Computed values

Q: What does r2SCAN give for Al₅P₃S₃ (space group Pmm2) (at 300 K)?
A: The median group velocity vg of the heat carriers in the most thermally resistive direction is 2.1 km s⁻¹ and the median heat-carrier lifetime in the least thermally conductive direction is 55 ps.

Q: What does r²SCAN and HSE06 give for Sr₃LaZnRuO₈ (space group Amm2) (remark: has imaginary modes)?
A: The high-frequency relative permittivity is 4.53, the index of refraction is 2.13, the optical birefringence is 0.037, the sub-gap reflectivity R is 0.130, the electronic polarisability is 25.0 Å³ per formula unit and the frequency of the highest polar LO mode is 771 1/cm.

Task: estimate the HSE06 result for sodium thioantimonate(III) (space group P2₁3).
Answer: high-frequency relative permittivity 4.47, index of refraction 2.11, optical birefringence 0.000, sub-gap reflectivity R 0.128 and electronic polarisability 20.8 Å³ per formula unit

Q: What does r2SCAN give for Al₂SiO₄F₂ (space group Pnma) (at 600 K)?
A: The κL along a is 12 W/m-K, the phonon thermal conductivity along b is 10 W/m-K and the c-axis lattice thermal conductivity is 11 W/m-K.